crystal  space group  theory  magnetization M [Bohr magnetons per atom]
magnesium hafnium nitride Mg₄HfN₄  No. 164  r2SCAN  0.00
lithium palladium copper hydride Li₃Pd₂CuH₉  No. 123  r2SCAN  0.00
SeS  P3221  vdW-DF-cx  0.00
ZnGa₂SiSb₄  No. 17  HSE06+D3  0.00